First-principles data

Within binary-encounter-Bethe (BEB) theory on G0W0 levels//ωB97X-D3(BJ), gaseous Ni(CO)3(PF3) (name: tricarbonyl(trifluorophosphine)nickel) (remark: not checked against measurements) is found to have a total electron-impact ionization cross section at 10 eV of 0.206 Å², a total electron-impact ionization cross section at 12 eV of 0.669 Å², a total electron-impact ionization cross section at 15 eV of 1.37 Å², a total electron-impact ionization cross section at 20 eV of 3.79 Å², a total electron-impact ionization cross section at 30 eV of 9.25 Å² and a total electron-impact ionization cross section at 50 eV of 15.0 Å².

The reaction OH(surface) + 1/2 Br2(g) → Br(surface) + 1/2 O2(g) + 1/2 H2(g) on β-Si3N4(0001) with 6.0 OH and 6.0 NH per nm², after Br-for-OH exchange at 2.0 per nm² (1.50 nm² cell) was studied in HSE06//r2SCAN+rVV10 (remark: not checked against measurements; the starting surface has a lower form), where its mean reaction energy (from zero up to this coverage) equals 2.43 eV.

Within LC-ωPBE-D3(BJ)/SMD//B3LYP-D4, hydrolysis of the Sc–O bond in the Sc2O3 cluster model ScF2(H2O)-OSc(OH)2(H2O) by H2O in aqueous solution (3 further explicit waters, in pure water, hydrolysis) (remark: this method missed its lab check; includes the metal's uptake of water; the metal may hold too few waters; forms with a further bridge, which can be much lower, were left out) is found to have a Gibbs energy of the reactant complex relative to the separated reactants (25 °C) of -82.7 kJ/mol, a Gibbs energy of the transition state relative to the separated reactants (Sc-O breaks, 25 °C) of -36.9 kJ/mol and a Gibbs energy of the product complex relative to the separated reactants (25 °C) of -53.6 kJ/mol.

V on W's site in WSi2 (space group I4/mmm) was studied in RPBE on r2SCAN geometries (remark: not checked against measurements; may not be converged with the cell's size), where its solution energy (against bulk V and bulk W) equals -0.47 eV.

Within HSE06+D3(BJ)//r2SCAN+rVV10, 2-atom Sn cluster on clean Ge(100), p(2×2) asymmetric-dimer reconstruction (lowest form found, unreacted with the surface) (remark: the same calculation in r2SCAN+rVV10 missed its lab check) is found to have a binding energy per atom against isolated adatoms (positive if bound) of 0.27 eV, an energy to detach one atom as an isolated adatom of 0.54 eV and a binding energy per atom against free atoms (positive if bound) of 3.48 eV.

Within PBEsol on rescaled r2SCAN geometries, the S(i) defect in intermetallic ScAl (space group Pm-3m) (most stable site, S next to 2 Al and 4 Sc, S taken from S2 gas) (remark: not checked against measurements) is found to have a solution energy (without zero-point energy) of -1.22 eV and a solution energy (with zero-point energy from r2SCAN) of -1.17 eV.

The Ag(Al) defect in sapphire (aluminum(III) oxide) (charge +1, spin 1/2, about C1 symmetry, nucleus: Al with 6 O at 1.82 to 1.99 Å, 2.85 Å from the atom with the most spin) was studied in r2SCAN on HSE06 geometries (remark: the isotropic part lacks core polarization), where its isotropic ²⁷Al hyperfine coupling a equals -7.27 MHz and its axial ²⁷Al hyperfine coupling b (A∥ = a + 2b) equals 0.41 MHz.

Within optB88-vdW//rev-vdW-DF2, SiH3SiH2 adsorbed on Co/Si-terminated CoSi(100) precovered with 0.6 iPr-dad per nm² (1.56 nm² cell, iPr-dad: 1,4-diisopropyl-1,4-diazabutadiene) (remark: the same calculation in rev-vdW-DF2 missed its lab check on clean surfaces) is found to have a formation energy (against SiH4(g) and H2(g)) of -2.33 eV.